With HSE06 (partly with r2SCAN force constants) + T-matrix and Boltzmann transport, we obtain for a Ni_{i} center in alpha-Ga2O3 (#167) (defect conc. 1E20/cm3, q = +2, 2 unpaired e⁻, directional avg., excl. free-carrier scattering) (remark: the same calculation in r2SCAN missed its lab check on dopants that give free carriers; the defect's scattering is probably a little low; leaves out scattering by the defect's spin or reorientation) a lattice thermal conductivity κ_L at 200 K of 18.2 W/(m·K), a lattice thermal conductivity κ_L at 400 K of 9.16 W/(m·K) and a lattice thermal conductivity κ_L at 600 K of 6.31 W/(m·K).
Calculations on the gas-phase dissociative ionization e⁻ + AlH2(NMe2) → AlH2 + NMe2⁺ (rearranged) + 2 e⁻ with r2SCAN-D4//ωB97X-D3(BJ) (remark: not checked against measurements) yield a minimum energy thermochemically required for the reaction at 0 K of 9.76 eV.
With DD-r2SCAN, we obtain for In on Si's site next to Pt on Si's site in diamond cubic Si (Fd-3m) (net spin 1 μB at charge 0 and 0 μB at charge -1) (remark: such values missed their lab check) a Franck–Condon relaxation energy in charge state 0 after a vertical transition from charge state -1 of 0.15 eV, an electron–phonon coupling strength (Huang–Rhys factor) in charge state 0, from the geometry of charge state -1 of 11, a ħΩ (charge 0, 0/-1 configuration coordinate) of 13 meV, a Franck–Condon relaxation energy in charge state -1 after a vertical transition from charge state 0 of 0.17 eV, an electron–phonon coupling strength (Huang–Rhys factor) in charge state -1, from the geometry of charge state 0 of 12 and a ħΩ (charge -1, 0/-1 configuration coordinate) of 13 meV.
Calculations on a S_{C} center in C (#227) (net magnetization 0 μB (q = +2), 1 μB (q = +1)) with DFT-r2SCAN (remark: such energies were too low in their lab check) yield an E_em for electron capture at q = +2 (vertical, if radiative) of 2.09 eV, a vertical optical transition energy for electron ionization at q = +1 of 2.97 eV, a vertical optical emission energy, defect to valence band, charge +1 before capture of 1.39 eV and a vertical optical ionization energy, hole to the valence band, initial charge state +2 of 2.27 eV.
With rev-vdW-DF2, we obtain for the reaction O2* → 2 O* on Ru(10-15) precovered with 2.2 tmm per nm² (1.35 nm² cell, tmm: trimethylenemethane) (remark: this method missed its lab check on clean surfaces' barriers; the layer rearranges into a lower form than its reference; counts from the reactant's rearranged layer; the search may have missed a lower arrangement of the layer; no saddle was found on the path) a maximum energy along the proposed path relative to the separately adsorbed products of 3.58 eV.
With DD-PBE0 on r2SCAN geometries, we obtain for interstitial Au in a-SiN:H with 20 at.% H (cell average, taking the minimum-energy configuration from each cell) (remark: not checked against measurements; the glass is a bond-switching model; the guest binds to a flaw of the glass in some cells) a (+3/+1) level relative to the valence band maximum of 1.13 eV and a (+1/−1) level relative to the valence band maximum of 3.26 eV.
With r2SCAN+rVV10, we obtain for the reaction O-Al(OiPr)2* + H2O → O-Al(OH)(OiPr)* + iPrOH (co-reactant's ligand exchange; following O-H* + Al(OiPr)3 → O-Al(OiPr)2* + iPrOH; the grafted Al is bonded to one O and one OH of the surface) on α-cristobalite SiO2(101) at a hydroxyl coverage of 4.9 nm⁻² (one OH per silanol Si) (calculated in a cell of 1.63 square nanometers) a slab HOMO energy vs. vacuum after reaction (any gas-phase product removed) of -7.20 eV, a lowest unoccupied energy level of the product slab with respect to vacuum, without any gaseous by-product of -1.74 eV and a μ_after − μ_before for the surface in this step (per cell, outward component, without any gaseous product) of -0.39 e Å.
With binary-encounter-Bethe (BEB) theory on Hartree-Fock orbitals with an ωB97M-V threshold, we obtain for gaseous ZnClBr (name: bromochlorozinc) (remark: this method missed its lab check) a peak total electron-impact ionisation cross-section of 9.63 Å².
Calculations on a Zn atom (bonded to 4 O; 3.97 Å from the defect) at interstitial H (charge -1; as a hydroxyl; nearest metals Zn at 2.5 Å, Ga at 2.5 Å, Zn at 2.6 Å, Ga at 2.7 Å and Zn at 2.8 Å) in amorphous In-Ga-Zn-O (In:Ga:Zn = 1:1:2) with DFT-r2SCAN (remark: such values missed their lab check; a learned potential made the glass; metals trap two of the electrons, and in HSE06 such forms are almost never as stable as charge +1; includes a lasting rearrangement of the glass) yield a ⁶⁷Zn NQCC (C_Q) of 12.8 MHz and an asymmetry η_Q of the quadrupole coupling tensor of 0.80.
With rev-vdW-DF2, we obtain for the band of the O-H stretch of hydrogen-bonded OH bonded to Al and In (one mode per cell) at the reacting site after the step O-AlCl2* + H2O → O-AlCl(OH)* + HCl (earlier: AlCl3 monomer binds at O-H and loses Cl as HCl) on amorphous InGaZnO4 with a surface OH density of 6.9 nm⁻² (cell covering 1.2 square nanometres) (remark: one small patch, and a learned potential made the glass; the product may have lower forms) a mean internuclear distance r of the bonds taking part in the stretch of 1.000 Å.
Calculations on polar orthorhombic (Pca21) ZrO2 with Ga on 6.25% of the cation sites and compensating vacancies on 1.56% of the O sites (-3% biaxially strained (001) film, disorder represented by a single Zr30Ga2O63 SQS, concerted polarization flip along the tetragonal pathway) with DFT (LDA) (remark: the same calculation in r2SCAN+rVV10 missed its lab check; real films switch at far lower fields) yield an intrinsic coercive field for forward switching, from the steepest slope of the energy path of 13.6 MV/cm and an intrinsic coercive field from max. dE/dP along the path, backward switching of 8.9 MV/cm.
With B3LYP-D4/C-PCM, we obtain for the first intermediate in the aqueous cleavage of the Si-O bond of SiF3-OSn(OH)3 (a cluster model of a silicate of Sn) by HF with H3O⁺ (3 further explicit waters, etchant at 1 mol/L, its parts already together, associative path; at this point: adduct) a Si-O bond distance (bond to the leaving group) of 1.627 Å.
Calculations on a Pd_{i} center in hafnon (HfSiO4) with DD-RSH-CAM (remark: a lower state may be missing; this method missed its lab check on levels) yield a luminescence band width at 300 K for capture of a hole by the defect with charge 0 of 0.77 eV.
Calculations on the protonolysis reaction ReCl5(g) + H2O2(g) → Re(OOH)Cl4(g) + HCl(g) with CCSD(T)//ωB97X-D3(BJ) (remark: the same calculation in ωB97M-V missed its lab check on activation energies; strong spin-orbit coupling is left out; its basis overbinds saddles with such heavy atoms, so the barrier is probably too low) yield a transition-state enthalpy relative to the separated reactants at 298 K for the triplet pathway of 10.2 kJ/mol.
With r2SCAN+rVV10//rev-vdW-DF2, we obtain for SiH2I adsorbed on the Ni/Si-terminated (111) surface of NiSi at an acetylacetonate precoverage of 1.9 nm⁻² (1.54 nm² cell, acac: acetylacetonate) (remark: the same calculation in rev-vdW-DF2 missed its lab check on clean surfaces) a formation energy (gas-phase references: SiH4, HI, H2) of -1.82 eV.
Calculations on Cl transfer to the surface (Al(CH3)2Cl* → Al(CH3)2* + Cl*) on the Al-terminated Al3Ta(110) slab with a preadsorbed Ta layer of 17.9 atoms nm⁻² (1.4 nm² of surface per periodic cell) with r2SCAN+rVV10//rev-vdW-DF2 (remark: the same calculation in rev-vdW-DF2 missed its lab check on clean surfaces' barriers; no saddle was found on the path) yield an E_max of the proposed path vs. gas-phase reactant of -3.89 eV.
With ωB97M-V//ωB97X-D3(BJ), we obtain for the gas-phase oxygen transfer Ir(hfac)(CO)2 + N2O → IrO(hfac)(CO)2 + N2 (hfac: hexafluoroacetylacetonate) an Eckart tunneling coefficient of the highest-lying transition state at 100 °C of 1.4, an Eckart tunneling coefficient of the highest-lying transition state at 200 °C of 1.2, an Eckart tunneling coefficient of the highest-lying transition state at 300 °C of 1.2 and an Eckart tunneling coefficient of the highest-lying transition state at 400 °C of 1.1.
With r2SCAN+rVV10 on rev-vdW-DF2 geometries, we obtain for an ordered monolayer of the amine C8H19N (R-NH2 → RNH2*, R = octyl) on clean Ir(111) single-crystal surface (2-molecule cell, 4.49 molecules/nm²) (remark: not checked against measurements) a bare-substrate work function of 5.64 eV.
With r2SCAN molecular dynamics, we obtain for one impact of a neutral 25 eV He atom on W(100) without adsorbates (perpendicular impact, aimed 0.90 Å laterally from a surface W at the very top and 1.31 Å from a deeper W 1.5 Å beneath the top, 0 K slab, at the instant of greatest force on the projectile) (remark: one trajectory, not a mean) a force F exerted on the projectile of 72.0 eV/Å, a distance from the impinging particle to its closest tungsten neighbor of 1.06 Å, a projectile depth coordinate measured from the host's highest atom (positive into the solid) of 1.00 Å and a kinetic energy E_kin of the bombarding particle of 1.54 eV.
With ωB97M-V/C-PCM//B3LYP-D4 with no outer waters, we obtain for the equilibrium [Ca(H2O)9]²⁺ + C10H12N2O8⁴⁻ ⇌ [Ca(C10H12N2O8)(H2O)2]²⁻ + 7 H2O in aqueous solution (ligand, in any protonation state: ethylenediaminetetraacetate) (remark: the same calculation in ωB97M-V/SMD missed its lab check) a log K for binding at 25 °C of 43.1.
Calculations on CdTe (#216) (compressed along the [110] axis, cell otherwise free to relax) with DFT-r2SCAN (remark: past the first instability in r2SCAN) yield a ΔV/V_0 at a compressive strain of 12% of -5.4 %, a ΔV/V_0 at a compressive strain of 14% of -6.6 %, a ΔV/V_0 at a compressive strain of 16% of -7.8 %, a ΔV/V_0 at a compressive strain of 18% of -9.0 %, a ΔV/V_0 at a compressive strain of 20% of -10.2 % and a ΔV/V_0 at a compressive strain of 22% of -11.0 %.
With LDA + Kubo-Greenwood on PBEsol geometries, we obtain for I randomly substituted for Cu in Cu (#225) (mean over directions with stationary atoms, 5.8 defects for every 100 sites of the host lattice) (remark: the lattice partly rebuilt itself on relaxing; a cell changed shape, which a film might not allow; not fully relaxed) a residual resistivity ρ_0 of 48.0 μΩ cm and a ρ_res/c (c = defect concentration) of 8.3 μΩ cm per % of sites.
Calculations on a Rh_{Zr} center in m-ZrO2 (charge 0, spin 1/2, about C1 symmetry, nucleus: O with 1 Rh at 2.08 Å and 3 Zr at 2.18 to 2.30 Å, 2.08 Å from the atom with the most spin) with DFT-HSE06 yield a p-projected spin magnetization within the atom's PAW sphere of 0.025 electrons.
With harmonic transition-state theory on rev-vdW-DF2, we obtain for the elementary step CH2NH* + * → CH2* + NH* on Al-terminated NiAl(100) (remark: this method missed its lab check on barriers) a log10 of the forward rate constant in s⁻¹ at 200 °C of -0.3, a log10 of the forward rate constant in s⁻¹ at 300 °C of 2.2, a log10 of the forward rate constant in s⁻¹ at 400 °C of 4.0, a log10 of the reverse rate constant in s⁻¹ at 300 °C, per site at unit coverages of -2.4 and a log10 of the reactive sticking coefficient at 300 °C of 0.0.
With r2SCAN with semicore states, we obtain for an O atom (bonded to 2 In and 1 Ga at 1.83 to 2.14 Å) in amorphous In-Ga-Zn-O (In:Ga:Zn = 3:2:1) (pristine, quenched model 7) (remark: such values missed their lab check; a learned potential made the glass) a ¹⁷O NMR quadrupolar coupling parameter C_Q of 5.35 MHz.
With LAK on r2SCAN geometries, we obtain for V-substituted ZnO (P63mc, Zn-site dopant fraction 2.78%, dopant concentration 1.2×10²¹ cm⁻³) (neutral dopants on a regular lattice, r2SCAN cell of the dopant-free crystal, SOC off) (remark: not checked against measurements) a V d-band center (majority spin, in the conduction band) relative to the valence band maximum of 3.79 eV, an onset of the majority-spin V d-derived states in the conduction band above the VBM of 3.46 eV, a top of the V d level for majority spin inside the conduction band, VBM-referenced of 4.13 eV, a filling fraction of the majority-spin V d state in the conduction band of 0.0 % and a fraction on V of the V d level in the majority-spin conduction band of 64 %.
Calculations on an Au_{Al} center in AlN (-1 charge state, S = 1/2, near-C3v symmetry) with DD-PBE0 on HSE06 geometries yield a net spin magnetization summed over all Al sites of 0.02 electrons, a net spin magnetization summed over all Au sites of 0.40 electrons and a net spin magnetization summed over all N sites of 0.58 electrons.
With r2SCAN+rVV10, we obtain for a 5-atom Co cluster on bare hexagonal La2O3(0001) (lowest-energy structure lying parallel to the surface) a minimum Co–Co distance within the cluster of 2.24 Å, a minimum distance to surface O atoms of 1.86 Å, a Q_Bader of the cluster of 0.30 e, a Hirshfeld-partitioned net spin moment on the supported cluster of 9.3 μB and a binding energy of the cluster to the surface, relative to the free cluster in the same frozen geometry (positive if bound) of 5.87 eV.
Calculations on hydrolysis of the Si–N bond in the silicon nitride cluster model Si(NH2)3-NH2 by water in aqueous solution (1 further explicit water, in pure water, an alternative to the lowest path found, associative path) with r2SCAN-D4/SMD//B3LYP-D4 (remark: this method missed its lab check; ωB97M-V's Si-N barriers are far below those from measured etch rates) yield a Δ‡G at 25 °C (greatest increase from the reactants or any preceding local minimum) of 80.2 kJ/mol.
Calculations on Mn diffusing along the Σ11 (113)[1-10] STGB of fcc Rh with DFT-r2SCAN (remark: this method missed its lab check) yield an energy barrier for migration along [1-10] of the pair formed by Mn on a Rh site and a Rh vacancy of 0.93 eV, an energy barrier for migration along [33-2] of the pair formed by Mn on a Rh site and a Rh vacancy of 1.85 eV, a diffusion barrier of the Mn interstitial or interstitialcy along [1-10] of 1.73 eV and a diffusion barrier of the Mn interstitial or interstitialcy along [33-2] of 1.73 eV.
With DD-r2SCAN, we obtain for a Sc_{Si} center in 3C-SiC (energetically preferred configuration in each charge state) (remark: not checked against measurements) a (0/−1) level relative to the valence band maximum of 0.75 eV, a pressure coefficient of the (0/-1) charge transition level with respect to the valence band edge of 4 meV/GPa and a d[E_C − ε(0/-1)]/dP of -6 meV/GPa. In the lab, SiC (6H, P63mc) shows a defect level above the valence band of 0.55 eV (for Sc, acceptor, thermal ionisation energy, one of two values, Hall or admittance spectroscopy).
With DFT-r2SCAN, we obtain for a Ga atom (bonded to 5 O; 2.58 Å from the defect) at interstitial H (charge -1; as a hydroxyl; nearest metals Ga at 2.4 Å, Ga at 2.6 Å, Ga at 2.8 Å, Ga at 2.9 Å and Ga at 3.1 Å) in a-Ga-Zn-O (cation ratio Ga:Zn = 2:1) (remark: not checked against measurements; a learned potential made the glass; metals trap two of the electrons; without the cell's charged background, about 0.2 eV higher per unit of positive charge; with the core hole its sign may differ) an initial-state Ga 1s core-level binding energy shift relative to the Ga average in the defect-free film of 0.20 eV and an initial-state Ga 1s core-level binding energy shift relative to the same atom in the defect-free structure of 0.04 eV.